DFT results

ordered CuIn$_{0.5}$Al$_{0.5}$Se$_{2}$ [Ama2]
functional: WC
remark: doubtful: it includes the strain energy of another functional's geometry
energy per atom referenced to the I$\bar{4}$2m atomic arrangement: 30.45 meV/atom

NaLi2AgI4 [Aem2]
functional: LDA
remark: doubtful: it includes the strain energy of another functional's geometry
energy per atom referenced to the I$\bar{4}$2m atomic arrangement: -0.707 meV/atom

Cu$_{4}$Lu$_{3}$YC$_{4}$ [Cmmm]
functional: GAM
remark: doubtful: it includes the strain energy of another functional's geometry
energy per atom referenced to the I$\bar{4}$2m atomic arrangement: 0.166 meV/atom

Cu3AsS4 [Pmm2]
functional: r2SCAN+D4
remark: doubtful: it includes the strain energy of another functional's geometry
energy per atom referenced to the I$\bar{4}$2m atomic arrangement: 82.73 meV/atom

ordered HgS$_{0.25}$Se$_{0.25}$Te$_{0.5}$ [Ama2]
functional: SOGGA11
remark: doubtful: it includes the strain energy of another functional's geometry
energy per atom referenced to the I$\bar{4}$2m atomic arrangement: -3.767 meV/atom

PdSn3P4 [Pc]
functional: HSE06
remark: doubtful: it includes the strain energy of another functional's geometry
energy per atom referenced to the I$\bar{4}$2m atomic arrangement: 64.77 meV/atom

CdCu$_{2}$GeSe$_{4}$ [P1]
functional: BEEF-vdW
remark: doubtful: it includes the strain energy of another functional's geometry
energy per atom referenced to the I$\bar{4}$2m atomic arrangement: 10.83 meV/atom

K2HgSiTe4 [P42/mcm], P-42m order with 0% unlike pairs
functional: PBEsol+D3(BJ)
remark: doubtful: it includes the strain energy of another functional's geometry
energy per atom referenced to the I$\bar{4}$2m atomic arrangement: 29.46 meV/atom

BiAg$_{3}$O$_{4}$ [Aem2]
functional: HISS+SOC
remark: doubtful: it includes the strain energy of another functional's geometry
energy per atom referenced to the I$\bar{4}$2m atomic arrangement: 14.06 meV/atom

Li$_{2}$BaGeS$_{4}$ [I$\bar{4}$]
functional: PET-OMat-S (machine-learned potential)
energy per atom referenced to the I$\bar{4}$2m atomic arrangement: 150.1 meV/atom

ordered HgSe$_{0.5}$Te$_{0.5}$ [C2]
functional: PBEsol
energy per atom referenced to the I$\bar{4}$2m atomic arrangement: 0.967 meV/atom

ordered In$_{0.75}$Al$_{0.25}$Sb [Pc]
functional: HSE06
energy per atom referenced to the I$\bar{4}$2m atomic arrangement: 3.361 meV/atom

ordered MgS$_{0.25}$Se$_{0.5}$Te$_{0.25}$ [C2]
functional: WC
remark: doubtful: it includes the strain energy of another functional's geometry
energy per atom referenced to the I$\bar{4}$2m atomic arrangement: 5.523 meV/atom

GaCu2AuTe4 [Amm2, #38]
functional: PBEsol
remark: doubtful
energy per atom referenced to the I$\bar{4}$2m atomic arrangement: -6.349 meV/atom

AgCd2AlSe4 [Amm2]
functional: PBEsol
remark: doubtful: it relaxed to a cell whose proportions differ from the given one's by over 8%
energy per atom referenced to the I$\bar{4}$2m atomic arrangement: 77.83 meV/atom

ordered Mg$_{0.25}$Cd$_{0.75}$Te [Pmm2]
functional: rev-vdW-DF2
remark: doubtful: it includes the strain energy of another functional's geometry
energy per atom referenced to the I$\bar{4}$2m atomic arrangement: -0.271 meV/atom

MgIn2SnAs4 [P1]
functional: AM05
remark: doubtful: it includes the strain energy of another functional's geometry
energy per atom referenced to the I$\bar{4}$2m atomic arrangement: 6.803 meV/atom

PbCdRb$_{2}$Te$_{4}$ [P4$_{2}$/mcm]
functional: LDA
remark: doubtful: it includes the strain energy of another functional's geometry
energy per atom referenced to the I$\bar{4}$2m atomic arrangement: 27.38 meV/atom

SnCdCu$_{2}$Te$_{4}$ [Aem2]
functional: LDA
remark: doubtful: it includes the strain energy of another functional's geometry
energy per atom referenced to the I$\bar{4}$2m atomic arrangement: 48.19 meV/atom

ordered Cd$_{0.25}$Hg$_{0.75}$S [Pc]
functional: PBEsol
energy per atom referenced to the I$\bar{4}$2m atomic arrangement: -0.411 meV/atom

TlHg$_{2}$LiTe$_{4}$ [P1]
functional: PBE0-1/3
remark: doubtful: it includes the strain energy of another functional's geometry
energy per atom referenced to the I$\bar{4}$2m atomic arrangement: 4.142 meV/atom

ZnCu$_{2}$SiTe$_{4}$ [P1]
functional: HSE06
remark: doubtful: it includes the strain energy of another functional's geometry
energy per atom referenced to the I$\bar{4}$2m atomic arrangement: 6.076 meV/atom

Cd$_{4}$AsSe$_{2}$I [Aem2]
functional: B1WC
remark: doubtful: it includes the strain energy of another functional's geometry
energy per atom referenced to the I$\bar{4}$2m atomic arrangement: 4.249 meV/atom

Be2CuScTe4 [Aem2]
functional: PBEsol
energy per atom referenced to the I$\bar{4}$2m atomic arrangement: 1.205 meV/atom